Q: What does DFT-r2SCAN give for RhNbP (P-62m)?
A: The ρλ figure of merit along the worst transport axis is 28.2 ×10⁻¹⁶ Ω m².

Q: What does DFT-r2SCAN give for IrRhV$_6$ (Pm-3)?
A: The mean atomic volume is 13.4 A^3/atom.

Task: estimate the DFT-r2SCAN result for Nd$_4$Si$_2$O$_7$S$_3$ (I4$_1$/amd) (remark: 4f levels left out).
Answer: convex hull distance ΔE$_{hull}$ 0.0 meV atom⁻¹ and volumetric mass density 5.50 g/cm3

Task: estimate the r²SCAN+rVV10 shifted to the HSE06 gap result for FrTlTe2 (I4/mcm).
Answer: RI (long-wavelength limit) 2.78, high-frequency dielectric constant ε$_∞$ 7.74, real part of the complex refractive index at 589 nm 3.83, long-wavelength refractive-index anisotropy 0.334, refractive-index anisotropy at 589 nm 0.258 and direct absorption onset at α = 1 μm⁻¹ 1.89 eV

Task: estimate the r²SCAN+U result for NiSr$_2$TeO$_6$ (I4/m).
Answer: VB1–VB2 splitting in the spin channel of the VBM 0.00 eV

Q: What does r²SCAN with spin–orbit coupling give for C8H5N5 (P-1)?
A: The magnitude of the valence-band spin splitting is 0.00 meV, the linear spin-splitting coefficient for holes is 0.00 eV Å, the CB spin splitting is 0.00 meV and the conduction band spin splitting parameter α$_c$ is 0.00 eV Å.

Task: estimate the r²SCAN+U+rVV10 result for Tl3CuBr9 (Cc).
Answer: n(Tl 6s) per atom summed over filled states 1.4, centroid of the occupied Tl 6s PDOS (E$_{VBM}$ = 0) -4.80 eV, n(Tl 6p) per atom summed over filled states 1.2, n(Cu 3d) per atom summed over filled states 9.5, centroid of the occupied Cu 3d PDOS (E$_{VBM}$ = 0) -3.44 eV and n(Br 4p) per atom summed over filled states 5.3

Q: What does r²SCAN+rVV10 give for ThCdBa$_2$S$_5$ (Cmc2$_1$)?
A: The minimum Cd–S interatomic distance is 2.46 Å, the minimum Th–S interatomic distance is 2.75 Å and the minimum Ba–S interatomic distance is 3.08 Å.

Q: What does r²SCAN+rVV10 give for Re$_3$CsSe$_4$Br$_2$ (P2$_1$/c)?
A: The mean Bader effective charge Q$_B$ of Cs is 0.85 e, the mean Bader effective charge Q$_B$ of Re is 0.78 e, the mean Bader effective charge Q$_B$ of Se is -0.51 e and the mean Bader effective charge Q$_B$ of Br is -0.57 e.

Q: What does DFT-r2SCAN give for Sc4W2Si3C3 (C2/c)?
A: The mean atomic volume is 14.6 A^3/atom.

Task: estimate the DFT-r2SCAN result for InCu$_6$Ca$_{12}$ (Im-3).
Answer: Ca-site V$_{zz}$ 1.47 ×10²¹ V/m², Ca quadrupolar asymmetry parameter η$_Q$ 0.38, magnitude of the Ca quadrupole coupling constant 1.45 MHz, highest Ca NQR frequency 0.306 MHz, Cu-site V$_{zz}$ 3.20 ×10²¹ V/m² and Cu quadrupolar asymmetry parameter η$_Q$ 0.02

Task: estimate the DFT-r2SCAN result for In$_2$Ag$_2$La$_2$Ba (R-3m).
Answer: n(Ba 5p) per atom summed over filled states 5.9, Ba 5p-band center vs. E$_F$ (occupied states) -13.98 eV, n(La 5d) per atom summed over filled states 2.3, La 5d-band center vs. E$_F$ (occupied states) -1.46 eV, n(La 4f) per atom summed over filled states 0.1 and La 4f-band center vs. E$_F$ (occupied states) -1.01 eV

Q: What does DFT-HSE06 give for MgFeRu2C (P4/mmm)?
A: The calculated band gap E$_g$ is 0.00 eV.

Task: estimate the DFT-r2SCAN result for Ru$_2$YLaSi$_4$ (Pm).
Answer: average interband ε₂ between 800 and 2500 nm 23

Q: What does DFT-r2SCAN give for Y3Ti3Rh9Si2 (P-62m)?
A: The interband part of Im ε(ω) at a photon energy of 0.5 eV is 71, the interband part of Im ε(ω) at a photon energy of 0.75 eV is 38, the interband part of Im ε(ω) at a photon energy of 1 eV is 34, the interband part of Im ε(ω) at a photon energy of 1.25 eV is 34, the interband part of Im ε(ω) at a photon energy of 1.5 eV is 25 and the interband part of Im ε(ω) at a photon energy of 2 eV is 20.

Task: estimate the r²SCAN+rVV10 result for C$_{13}$H$_{17}$ClN$_4$O (P-1).
Answer: minimum H–Cl interatomic distance 1.97 Å

Task: estimate the r²SCAN+U+rVV10 result for CrYKCl$_6$ (C2/c).
Answer: calculated band gap E$_g$ 1.59 eV

Task: estimate the DFT-r2SCAN result for AgHf$_2$ (I4/mmm).
Answer: wavelength of the reflectance dip 570 nm and dip reflectance 46 %

Q: What does DFT-r2SCAN give for MgAg2Ga (P4/mmm)?
A: The formation energy from the elements is -0.09 eV per atom.

Task: estimate the r²SCAN+rVV10 result for NaPmSe2 (R-3m).
Answer: electron DOS mass m$_{de}$ 1.2 m_0, N$_C$ (300 K) 3.5e+19 cm⁻³, energy separation to the next conduction band 2.42 eV, effective mass of holes 1.1 m_0, m*$_{DOS}$,h 2.8 m_0 and effective valence band density of states (300 K) 1.2e+20 cm⁻³

Task: estimate the r²SCAN+rVV10 result for C$_6$H$_7$ClN$_4$O$_2$ (C2/c).
Answer: n(C 2p) per atom summed over filled states 2.6, centroid of the occupied C 2p PDOS (E$_{VBM}$ = 0) -5.72 eV, n(H 1s) per atom summed over filled states 0.7, centroid of the occupied H 1s PDOS (E$_{VBM}$ = 0) -5.41 eV, n(O 2p) per atom summed over filled states 4.4 and centroid of the occupied O 2p PDOS (E$_{VBM}$ = 0) -3.63 eV

Task: estimate the DFT-r2SCAN result for Pb$_2$Ag$_2$RbF$_7$ (Immm).
Answer: convex hull distance ΔE$_{hull}$ 49 meV atom⁻¹, atomisation energy per atom 3.63 eV per atom, volumetric mass density 6.57 g/cm3 and heat of formation with spin-orbit effects included -2.052 eV per atom

Task: estimate the DFT-r2SCAN result for IrRhFe$_6$ (P4/mmm).
Answer: interband part of Im ε(ω) at a photon energy of 0.5 eV 53, interband part of Im ε(ω) at a photon energy of 0.75 eV 56, interband part of Im ε(ω) at a photon energy of 1 eV 33, interband part of Im ε(ω) at a photon energy of 1.25 eV 33, interband part of Im ε(ω) at a photon energy of 1.5 eV 29 and interband part of Im ε(ω) at a photon energy of 2 eV 24

Q: What does DFT-r2SCAN give for Ba3Sr2Si2N6 (C2/c)?
A: The second-order elastic constant C$_{46}$ is -8.0 GPa.